Simulation summary

* adsorbate-free Mo (110) facet, Co atom (in C5H5Co; bonded to 5 C, and to 4 Mo of the surface) of the adsorbed product of the step Co(C5H5)(CO)* → Co(C5H5)* + CO* (earlier: CoCp(CO)2 dissociates at its bond to CO), coverage 0.89 per nm²: r2SCAN ΔSCF on r2SCAN+rVV10 geometries (remark: its lab check passed, but had no case like this; its calibration, in a metal, may not carry over; the product may have lower forms; less sure for a transition metal in a compound) core-level Co 2p3/2 binding energy (from the Fermi level, calibrated to one measured line) 778.59 eV